crystal  symmetry  case  functional  result  observed
Fe₁₇O₂₄  Cm, monoclinic  -  r²SCAN+U  density 4.91 g/cm³; energy above competing phases 44 meV/atom  -
Al₅Mo₃Ti₂  C2/m, monoclinic  -  r²SCAN  density 5.63 g/cm³; cohesive energy 4.75 eV/atom; states at Fermi level 0.475 per eV per atom  -
digold sulfide (Au₂S)  P4/nmm, tetragonal  NM calculation  r²SCAN+rVV10  density 10.49 g/cm³; cohesive energy 3.50 eV/atom; states at Fermi level 0.006 per eV per atom  Au2S (cubic, Pn-3m): density 11 g/cm³ (298 K)
TaHfGaN₄  P4₁, tetragonal  -  r²SCAN  density 9.53 g/cm³; cohesive energy 6.38 eV/atom  -
GaSi3N5  Pm  -  r²SCAN  density 3.90 g/cm³; energy above competing phases 70 meV/atom; cohesive energy 5.60 eV/atom  -
GeNbO  C2/m  -  r²SCAN  density 6.67 g/cm³; energy above competing phases 292 meV/atom; cohesive energy 5.65 eV/atom; states at Fermi level 0.30 per eV per atom  -
P-aurous bromide  -  NM calculation  r²SCAN+rVV10  density 8.45 g/cm³; cohesive energy 2.75 eV/atom  AuBr (phase not stated): cohesive energy 122.3 kcal/mol, or 2.652 eV per atom (298 K); AuBr (tetragonal): density 8.2 g/cm³ (298 K)
Ta₁₂B₂N₅  Cm, monoclinic  -  r²SCAN  density 15.29 g/cm³; energy above competing phases 54 meV/atom; cohesive energy 7.89 eV/atom; states at Fermi level 0.30 per eV per atom  -
Bi₂SiSe₅  P1̄, triclinic  -  r²SCAN+rVV10  density 6.17 g/cm³; energy above competing phases 92 meV/atom; cohesive energy 3.30 eV/atom  -
IrBiO₃  Pc, monoclinic  -  r²SCAN+rVV10  density 10.95 g/cm³; energy above competing phases 102 meV/atom; cohesive energy 4.77 eV/atom; states at Fermi level 0.29 per eV per atom  -
Fe₄GeO₈  P6₃mc, hexagonal  -  r²SCAN  density 5.11 g/cm³; energy above competing phases 85 meV/atom; cohesive energy 5.11 eV/atom  -
GaZn₄AgV₂  P4/mmm, tetragonal  -  r²SCAN+rVV10  density 7.79 g/cm³; energy above competing phases 77 meV/atom; cohesive energy 2.91 eV/atom; states at Fermi level 0.35 per eV per atom  -
VLaP₂  F4̄3m, cubic  -  r²SCAN+rVV10  density 5.26 g/cm³; energy above competing phases 235 meV/atom; cohesive energy 5.20 eV/atom; states at Fermi level 0.54 per eV per atom  -
CoReNb  Imma, orthorhombic  -  r²SCAN  density 12.71 g/cm³; energy above competing phases 88 meV/atom; cohesive energy 6.38 eV/atom; states at Fermi level 0.51 per eV per atom  -
K₃BN₂  P6₃/mmc, hexagonal  NM calculation  r²SCAN  density 2.06 g/cm³; cohesive energy 3.62 eV/atom  -
Ga₃LaO₆  P2₁/c, monoclinic  -  r²SCAN  density 6.01 g/cm³; energy above competing phases 3 meV/atom; cohesive energy 5.47 eV/atom  -
In₇P₅S₃  R3m, rhombohedral  -  r²SCAN+rVV10  density 4.50 g/cm³; energy above competing phases 40 meV/atom; cohesive energy 3.49 eV/atom  -
Ru₂Ti₂Si  R3̄m, rhombohedral  -  r²SCAN  density 7.85 g/cm³; energy above competing phases 103 meV/atom; cohesive energy 6.12 eV/atom; states at Fermi level 0.28 per eV per atom  -
RuZn₃O₅  Pnma, orthorhombic  -  r²SCAN  density 5.98 g/cm³; energy above competing phases 77 meV/atom; cohesive energy 4.18 eV/atom  -
Sc2WTe5  C2/m  -  r²SCAN+rVV10  density 6.65 g/cm³; energy above competing phases 123 meV/atom; cohesive energy 4.49 eV/atom; states at Fermi level 0.24 per eV per atom  -
WSr₂O₄S  P2₁/c, monoclinic  -  r²SCAN  density 4.90 g/cm³; energy above competing phases 102 meV/atom; cohesive energy 5.92 eV/atom  -
Au2RuTe3  P1  -  r²SCAN+rVV10  density 10.74 g/cm³; energy above competing phases 49 meV/atom; cohesive energy 3.82 eV/atom; states at Fermi level 0.22 per eV per atom  -
Bi₄RhScBa₃  I2₁2₁2₁, orthorhombic  -  r²SCAN  density 7.02 g/cm³; energy above competing phases 307 meV/atom; cohesive energy 3.44 eV/atom; states at Fermi level 0.48 per eV per atom  -
VS  Pnma  no spin  r²SCAN  density 5.10 g/cm³; cohesive energy 4.85 eV/atom; states at Fermi level 0.896 per eV per atom  VS (phase not stated): density 4.89 g/cm³ (specific gravity)